Simulation summary

Formula; Symmetry; System; Method; Remark; m_e* [m₀]
PbBr₂ (lead(II) bromide); P4₂/mnm; +1% biaxial strain parallel to (001); PBE; -; 0.31
sinoite (disilicon dinitride oxide); -; +2.4% uniaxial deformation along [100], cell otherwise fixed; PBE; -; 0.47
pyrophanite (manganese(II) titanate); R3̄; [0001] axis strained uniaxially by +2%; PBEsol; doubtful; 2.25
yttrium aluminum nitride YAlN₂; P3m1; -; PBE; -; 0.33
Ga₂B₃N₃P₂; Cm; pressure: 5 GPa; r2SCAN; -; 0.42
Ga₄TeSeS₂; -; nanosheet; r2SCAN+D3(BJ); doubtful; 0.21
RbCdGeAs₂; P1̄; [100] axis strained uniaxially by -3.6%; PBE; -; 0.38
potassium scandium titanium oxide KScTi₂O₆; I4̄2m; pressure: 6 GPa; PBEsol; -; 1.24
Ga2Al4PAs5; P3m1; -; PBE+D3(BJ); -; 0.10
LiAgTa2O6; R32; -1.5% biaxial strain in the (0001) plane; PBEsol; -; 0.63
In₂ScGa₂AlN₆; Cm; [001] axis strained uniaxially by +1%; PBEsol; -; 0.20
GeSiC2; R3m; -; BLYP; -; 0.34
Sn₆SSe₅; Amm2; -; rev-vdW-DF2; doubtful: the gap is so narrow that the bands may be inverted; 0.22
thallium silver selenide TlAg₃Se₂; C2/m; -; LAK; -; 0.39
TiPt2S2Se4; -; sheet, +2% uniaxial strain along a shortest lattice vector, other dimensions held; PBEsol; -; 0.72
MgAl₂H₈ (magnesium aluminum hydride); -; nanosheet, isotropic in-plane strain of +1%; r2SCAN; -; 0.40
MoSSe; -; nanosheet, isotropic in-plane strain of +3%; GFN1-xTB (tight binding); -; 0.55
Sc₃BN₄; Cmc2₁; -; PBE; -; 0.73
MgS (magnesium sulphide); P6₃mc; -2% biaxial strain parallel to (0001); PBE+D3(BJ); -; 0.27
LiHTaNbO₆; R3; -; SCAN; doubtful; 1.81
tungsten molybdenum oxide WMoO₆; P2₁/m; (001) plane strained biaxially by +2%, remaining dimensions unchanged; rVV10; -; 0.79
strontium lead fluoride SrPbF₄; R3̄m; +1% biaxial strain parallel to (0001); PBE; -; 0.62
Mg₂TiGeO₆; R3; [0001] axis strained uniaxially by +1.6%; PBEsol; -; 1.35
AlB5N6; R32; +1.6% uniaxial strain along [11-20]; GFN1-xTB (tight binding); doubtful: it relaxed to a cell whose proportions differ from the given one's by over 8%; 1.24
Mg₂SnGeN₄; Pc; -1% biaxial strain parallel to (001); mBJ; -; 0.30
monoclinic zirconium dioxide; -; +1.6% biaxial strain parallel to (100); PBE; -; 1.45
barium zinc nitride Ba₂ZnN₂; I4/mmm; -2% biaxial strain parallel to (100); PBEsol+D3; doubtful: the gap is so narrow that the bands may be inverted; 0.66
LaYAl2O6; I-42m; +1.6% uniaxial strain along [100]; r2SCAN; -; 0.64
MgZnSi2As4; I-4; -; PBEsol; doubtful: the result may have an error that comes from the set-up or the analysis; 0.15
yttrium gallium aluminum nitride YGaAl₂N₄; P4̄2m; -; PBEsol; -; 0.23
Al₄PSb₃; Pmm2; -1% biaxial strain parallel to (001); r2SCAN; doubtful; 0.26
trigonal LN; -; -0.75% biaxial strain parallel to (0001); SCAN; doubtful; 1.10